At the DD-RSH-CAM with spin-orbit coupling level, Li4AgCl5 in I4/mmm shows a calculated DD-RSH-CAM direct–fundamental gap difference Eg,dir − Eg of 1.95 eV.
According to DD-RSH-CAM with spin-orbit coupling, RbYO2 in P63/mmc has a calculated DD-RSH-CAM direct–fundamental gap difference Eg,dir − Eg of 0.06 eV.
According to DD-RSH-CAM with spin-orbit coupling, RbKTe2 in P63/mmc has a calculated DD-RSH-CAM direct–fundamental gap difference Eg,dir − Eg of 0.00 eV.
At the DD-RSH-CAM with spin-orbit coupling level, TlInCl2 in Pmmn shows a calculated DD-RSH-CAM direct–fundamental gap difference Eg,dir − Eg of 0.04 eV.
At the DD-RSH-CAM level, CaBeC in Pnma shows a calculated DD-RSH-CAM direct–fundamental gap difference Eg,dir − Eg of 0.04 eV.
At the DD-RSH-CAM with spin-orbit coupling level, Sr2AtIF2 in P4mm shows a calculated DD-RSH-CAM direct–fundamental gap difference Eg,dir − Eg of 0.00 eV.
According to DD-RSH-CAM with spin-orbit coupling, K2TlCl3 in P4/mmm has a calculated DD-RSH-CAM direct–fundamental gap difference Eg,dir − Eg of 0.63 eV.
According to DD-RSH-CAM with spin-orbit coupling, SrZnSnS4 in Ama2 has a calculated DD-RSH-CAM direct–fundamental gap difference Eg,dir − Eg of 0.00 eV.